Relaxed structures from a DFT study of the aqueous oxidation of the Si-Si bond of Si(OH)3-SiH2SiH3 (a cluster model of silicon) by H2O2; 3 further explicit waters, multistep oxidation

They can include metastable forms and fragments. Learned potentials proposed many of the starting structures.

The reactants' complex (16 H, 8 O and 3 Si atoms, singlet), relaxed in B3LYP-D4 in a continuum of water:
27
pbc="F F F"
O -1.378 -1.024 0.869
Si -0.65 -0.252 -0.369
O 0.946 -0.707 -0.544
O -0.548 1.354 -0.017
Si -1.862 -0.745 -2.308
Si -1.89 -3.066 -2.655
O 2.992 0.203 1.055
O 2.865 1.638 1.092
O 1.503 2.665 -1.107
O -0.316 -0.646 3.313
O 0.557 1.836 2.478
H -1.019 -0.92 1.795
H 1.145 -1.617 -0.816
H 0.144 1.881 -0.512
H -1.224 -0.068 -3.47
H -3.256 -0.237 -2.179
H -0.497 -3.585 -2.701
H -2.603 -3.737 -1.536
H -2.568 -3.424 -3.929
H 2.268 -0.081 0.44
H 2.101 1.778 1.717
H 1.797 2.3 -1.956
H 2.131 2.306 -0.438
H -0.981 -0.591 4.016
H 0.008 0.277 3.19
H 0.024 1.8 1.649
H 0.31 2.662 2.922

The products' complex (16 H, 8 O and 3 Si atoms, singlet), relaxed in B3LYP-D4 in a continuum of water:
27
pbc="F F F"
O -1.664 -0.777 1.061
Si -1.071 -1.483 -0.293
O 0.39 -2.07 0.12
O -2.004 -2.716 -0.833
Si 2.028 -1.894 -0.013
Si 2.592 -0.454 -1.784
O -0.975 2.148 -0.839
O -1.001 -0.444 -1.54
O 0.213 0.391 2.726
O 0.998 2.341 0.981
O -3.129 1.414 0.708
H -2.307 -0.019 0.956
H -0.219 2.281 -0.202
H -2.036 -3.536 -0.318
H 2.612 -3.242 -0.233
H 2.555 -1.367 1.273
H 4.074 -0.405 -1.91
H 2.098 0.924 -1.533
H 2.025 -0.942 -3.068
H -0.904 2.851 -1.502
H -0.953 0.53 -1.349
H 0.911 -0.253 2.923
H -0.446 -0.102 2.184
H 0.778 1.621 1.627
H 1.838 2.07 0.58
H -3.933 1.304 0.177
H -2.47 1.828 0.101

An intermediate (16 H, 8 O and 3 Si atoms, singlet), relaxed in B3LYP-D4 in a continuum of water:
27
pbc="F F F"
O -1.154 0.272 -0.465
Si 0.296 -0.599 -0.392
O 0.925 0.649 0.728
O 0.322 -1.783 0.825
Si 2.1 -0.213 -1.881
Si 1.515 1.667 -3.158
O -0.212 -1.746 -1.682
O -1.578 -2.284 -1.5
O -2.425 1.784 1.39
O -0.353 1.167 2.798
O -0.592 -1.344 3.346
H -1.821 -0.201 -0.988
H 1.859 0.538 0.958
H 0.097 -2.67 0.506
H 2.449 -1.318 -2.816
H 3.35 0.133 -1.14
H 2.582 2.087 -4.109
H 0.288 1.392 -3.955
H 1.224 2.826 -2.27
H 0.241 0.989 1.926
H -1.885 -2.322 -2.422
H -3.257 1.348 1.632
H -2.041 1.236 0.655
H -0.492 0.225 3.162
H -1.245 1.458 2.401
H 0.039 -1.693 3.995
H -0.23 -1.598 2.457
